Simulation summary

We ran r2SCAN on Ge1 Na3 Np3 S8 (No. 166) and found that its magnetization M is 0.67 Bohr magnetons per atom.
When LaFeSi (Pnma) is calculated with r2SCAN, the (ρλ)_max (worst transport axis) is 50.2 ×10⁻¹⁶ Ω m².
We ran r2SCAN on As2 Ir1 Th2 (No. 194) and found that its reflectivity at 450 nm is 36 %, its reflectivity at 550 nm is 38 %, its reflectivity at 633 nm is 46 % and its reflectivity at 650 nm is 46 %.
When Co1 Hf1 Rh4 Zn2 (No. 123) is calculated with r2SCAN, the bulk elastic modulus is 203 GPa.
We ran r2SCAN on KIn3O2F6 (P-3m1) and found that its calculated bandgap is 3.71 eV.
We ran r2SCAN on ordered MnFeNiGa0.5Al0.5 (No. 115) and found that its unscreened free-electron (Drude) plasma energy is 3.52 eV, its lowest volume plasmon energy E_p is 16.41 eV, its solar absorptance α_s (opaque) is 43 %, its visible light transmittance of a 10 nm film is 23 %, its hyperbolic bandwidth is 0.00 eV and its mean imaginary part of the interband dielectric function from 800 to 2500 nm is 37.
We ran r2SCAN on Cs2TlIn3F12 (R-3m) and found that its average volume of cesium atoms by Bader partitioning is 40.1 Å^3, its average volume of thallium atoms by Bader partitioning is 28.6 Å^3, its average volume of indium atoms by Bader partitioning is 11.2 Å^3 and its average volume of fluorine atoms by Bader partitioning is 17.1 Å^3.
When Cl6 Cs1 Ho1 Mn1 (No. 149) is calculated with r²SCAN+U+rVV10, the centre of gravity of the occupied Cl 3p states with respect to the top of the valence band is -2.02 eV.